| Formula | System | Theory | Bader charge of the reacting Ru atom at the transition state [e] | Bader charge of the reacting C atom at the transition state [e] | Bader charge of the reacting H atom at the transition state [e] |
|---|---|---|---|---|---|
| bare Ru(0001) | reaction HfCp2Cl2 → C10H9Cl2Hf* + H* (by C-H scission; HfCp2Cl2 = dichlorobis(cyclopentadienyl)hafnium) at a full inhibitor layer of acetic acid (bound by AcOH → C2H3O2* + ½ H2; 7.6 per nm²), less one molecule per cell,, 1.57 nm² cell | r²SCAN+rVV10 | 0.14 | -0.17 | 0.01 |